DFT results

crystal; space group; system; functional; result
4H-carborundum; -; Si–C defect pair (SiC–CSi), 4H crystal, complex on hexagonal (h) carbon and cubic (k) silicon sites, Q = +1, electron spin 1/2, roughly Cs geometry; HSE; "spin population summed over all C atoms 0.47 electrons; spin population summed over all Si atoms 0.53 electrons"
C; Fd-3m; Mg on C's site next to Sn on C's site, charge +1, spin 1/2, about Cs symmetry; HSE; "spin population summed over all C atoms 0.98 electrons; spin population summed over all Mg atoms 0.02 electrons; spin population summed over all Sn atoms 0.01 electrons"